InCoRh₂ (space group No. 139)
functional: SevenNet-l3i5 (machine-learned potential)
remark: doubtful: it relaxed to a cell whose proportions differ from the given one's by over 8%
average volume per atom: 15.0 Å^3/atom

GeBi₂Sb₂Te₇ (space group No. 164)
functional: r²SCAN
direction-averaged hole mass m_h (harmonic mean): 0.108 m₀

HgSnBi2 (space group P4/mmm)
functional: HSE
remark: doubtful
D(E) averaged from about 0.2 eV below to about 0.2 eV above E_F: 0.386 states/eV per atom
average v_F: 10.95 10⁵ m/s

Li2CuAsS4 (space group Pc)
functional: r²SCAN
conduction-band effective mass: 0.89 m₀

AgPd₇ (space group No. 225)
functional: GFN1-xTB (tight binding)
polycrystalline longitudinal sound velocity: 3.896 km s⁻¹
v_t (polycrystal): 1.211 km s⁻¹
Debye temperature Θ_D from the average sound velocity: 162.2 K

TlPd₈ (space group No. 139)
functional: GFN1-xTB (tight binding)
min. optical phonon freq. at Γ (imag. as negative): 66.73 cm^-1

Al₂Co₃Ta₃ (space group No. 155)
functional: HSE
average volume per atom: 14.0 Å^3/atom

KHCl₂ (space group No. 11), keeping the TlHCl₂ lattice
functional: rev-vdW-DF2
B_0: 7 GPa

IrRb₂CsO₄ (space group No. 119)
functional: vdW-DF2
net spin moment: 0.25 μB per atom

Sn₂Ag₂Ca (space group No. 139)
functional: GGA-PBEsol
D(E) averaged from about 0.2 eV below to about 0.2 eV above E_F: 0.358 states/eV per atom

PdBaSe₂O₆ (space group No. 15)
functional: LMBJ
remark: doubtful
conduction-band effective mass: 3.00 m₀

chalcopyrite SnMgSb₂
functional: PET-OMAD-S (machine-learned potential)
stiffness matrix element C44: 25.02 GPa
Poisson's ratio (Hill): 0.304
polycrystalline longitudinal sound velocity: 3.823 km s⁻¹
v_t (polycrystal): 2.028 km s⁻¹
Debye temperature Θ_D from the average sound velocity: 207.6 K